Computed values

When an In atom (bonded to 6 O at 2.13 to 2.35 Å) in InGaZnO4 (amorphous, low density, 5.24 g/cm³) (defect-free, quenched sample 7) is calculated with LAK on r2SCAN geometries (remark: such values missed their lab check, which had only other elements; a learned potential made the glass), the ¹¹⁵In nuclear quadrupole coupling constant (C_Q) is -161 MHz.
When an In atom (bonded to 5 O; 3.76 Å from the defect) at an O vacancy holding one H (charge -1; as H on metal; the missing O was bonded to 2 In and 2 Zn; nearest metals Zn at 1.5 Å, Zn at 2.1 Å, In at 2.5 Å, In at 2.5 Å and In at 2.9 Å) in non-crystalline In–Ga–Zn oxide with [In]:[Ga]:[Zn] = 2:1:1 is calculated with HSE06 on r2SCAN geometries (remark: such values missed their lab check, which had only other elements; a learned potential made the glass; it may ionize in a larger cell; metals trap two of the electrons, and in HSE06 such forms are almost never as stable as charge +1; includes a lasting rearrangement of the glass), the ¹¹⁵In nuclear quadrupole coupling constant (C_Q) is 257 MHz.
When an In atom (bonded to 5 O at 2.05 to 2.25 Å) (the higher in coupling of 2 such) in non-crystalline In–Ga–Zn oxide with [In]:[Ga]:[Zn] = 4:2:3 (defect-free, quenched sample 6) is calculated with r2SCAN with semicore states (remark: such values missed their lab check, which had only other elements; a learned potential made the glass), the ¹¹⁵In nuclear quadrupole coupling constant (C_Q) is 234 MHz.